| Formula | Symmetry | System | Method | Remark | Smallest-magnitude principal value of the ⁹¹Zr hyperfine tensor [MHz] | ⁹¹Zr principal hyperfine coupling constant of intermediate magnitude [MHz] | A(⁹¹Zr) principal value (largest in magnitude) [MHz] |
|---|---|---|---|---|---|---|---|
| baddeleyite (O2Zr) | - | Ti_{Zr}-La_{Zr} associate, charge 0, spin 1/2, about C1 symmetry, nucleus: Zr with 7 O at 2.01 to 2.35 Å, 2.16 Å from the atom with the most spin | HSE06 | a lower, rearranged state exists; the isotropic part is numerically unsure by about 3 MHz; the isotropic part lacks core polarization | 5.44 | 7.69 | 8.29 |
| O4SiZr | I4_1/amd | P_{Si}-P_{Si} associate, charge +1, spin 1/2, about Cs symmetry, nucleus: Zr with 8 O at 2.18 to 2.37 Å, with the most spin | HSE06 | hardly checked against measurements for such a metal; this charge is never the stable one; much of the isotropic part may be the PAW potential's error; the isotropic part is numerically unsure by about 3 MHz; the orbital term is left out, and may be large; the isotropic part lacks core polarization | 135 | 135 | 218 |
| ordered Hf0.5Zr0.5O2 | Pc | H_{i}-La_{Hf} associate, polar orthorhombic phase, Hf and Zr in alternate (001) planes, charge -1, spin 1/2, about C1 symmetry, nucleus: Zr with 7 O at 2.03 to 2.30 Å, 3.53 Å from the atom with the most spin | HSE06 | hardly checked against measurements for such a metal; this charge is never the stable one; much of the isotropic part may be the PAW potential's error; the isotropic part is numerically unsure by about 3 MHz; the orbital term is left out, and may be large; the isotropic part lacks core polarization | -10.4 | -11.5 | -13.0 |
| corundum (Al2O3) | - | Zr_{Al}-Zn_{Al} associate, charge -1, spin 1/2, about C1 symmetry, nucleus: Zr with 6 O at 1.96 to 2.23 Å, part of the defect and with the most spin | HSE06 | hardly checked against measurements for such a metal; much of the isotropic part may be the PAW potential's error; the isotropic part is numerically unsure by about 3 MHz; the orbital term is left out, and may be large; the isotropic part lacks core polarization | 103 | 116 | 191 |